When NbMoHf$_{2}$O$_{8}$ (C222) is calculated with HSE06 hybrid DFT, the maximum spin magnetic moment on a single atom is 2.547 μB.

When the FrOsF$_{6}$ (11$\bar{2}$0) surface (R$\bar{3}$) (t$_{film}$ = 4.0 Å) is calculated with HSE06 hybrid DFT, the maximum spin magnetic moment on a single atom is 1.736 μB.

When a substitutional mercury impurity at the silver site in Rb$_{2}$AgFeF$_{6}$ (Fm$\bar{3}$m) (1 out of 4) is calculated with DFT (PBEsol) (remark: not the ground state), the maximum spin magnetic moment on a single atom is 4.026 μB.

When Ta substituting for Ti in ZrTiSnS6 (P3m1) (1 in 4) is calculated with r2SCAN+D3(BJ), the maximum spin magnetic moment on a single atom is 0.215 μB.

When InMn$_{2}$GaO$_{6}$ (R3) is calculated with r2SCAN+rVV10, the maximum spin magnetic moment on a single atom is 4.097 μB.

We ran HSEsol on a neutral missing sulfur atom in UAsS (I4/mmm) (30-site supercell) and found that its maximum spin magnetic moment on a single atom is 2.611 μB.

When Cs$_{4}$Fe$_{4}$TeI$_{15}$ (P1) is calculated with DFT (PBEsol) (remark: not the ground state), the maximum spin magnetic moment on a single atom is 3.547 μB.

We ran r2SCAN meta-GGA on AmCl$_{3}$ (P6$_{3}$/m) and found that its maximum spin magnetic moment on a single atom is 5.874 μB.